Computed values

crystal, symmetry, method, theoretical largest spacing between adjacent energy levels near the Fermi level [eV], theoretical electronic gap between occupied and empty levels [eV]
Hg3STe2, C2, HSE06 hybrid DFT, 1.444, 1.444